Calculated properties

Task: estimate the BKS (force field) result for the (010) surface of SiO2 (Pna21) (10.7 Å film) (remark: doubtful).
Answer: surface energy 2.79 J/m^2
As measured, SiO2 (amorphous) has a mean surface energy of 0.26 J/m² (296 K, total surface energy (enthalpy), heat of solution).

Q: What does SevenNet-0 (machine-learned potential) give for the Cs3Rb3Cl3IBr2(100) surface (Cmm2) (8.7 Å film)?
A: The surface energy is 0.11 J/m^2.

Q: What does r²SCAN+rVV10 give for the AcH2(111) surface (Fm-3m) (6.7 Å film) (remark: doubtful: it includes the strain energy of another functional's geometry)?
A: The surface energy is 0.77 J/m^2.

Task: estimate the optB88-vdW result for the Sc4AlInN6(010) surface (Pmmn) (14.2 Å film) (remark: doubtful: it includes the strain energy of another functional's geometry).
Answer: surface energy 2.82 J/m^2

Q: What does DFT-PBEsol give for the PbCd4S5(010) surface (C2/m) (7.8 Å film)?
A: The surface energy is 0.56 J/m^2.

Q: What does DFT-PBE give for the ordered W0.5Mo0.5(100) surface (Cmmm) (9.5 Å film)?
A: The surface energy is 3.59 J/m^2.

Task: estimate the PBEsol+D3(BJ) result for the In2AlNP2(11-20) surface (P3m1) (5.8 Å film) (remark: doubtful: it includes the strain energy of another functional's geometry).
Answer: surface energy 1.13 J/m^2

Q: What does RPBE give for the monoclinic HfO2(001) surface (7.9 Å film) (remark: doubtful: it includes the strain energy of another functional's geometry)?
A: The surface energy is 1.06 J/m^2.

Task: estimate the PET-OMAD-S (machine-learned potential) result for the A-type Lu2O3(0001) surface (P-3m1) (11.4 Å film).
Answer: surface energy 0.35 J/m^2

Q: What does r²SCAN+D3(BJ) give for the Nowotny–Juza LiZnP(110) surface (14.2 Å film)?
A: The surface energy is 0.92 J/m^2.

Q: What does DFT-PBEsol give for the BiSbSTe2(010) surface (Pm) (14.7 Å film)?
A: The surface energy is 0.38 J/m^2.

Task: estimate the DFT-r2SCAN result for the cubic AlN(110) surface (F-43m) (15.5 Å film).
Answer: surface energy 2.54 J/m^2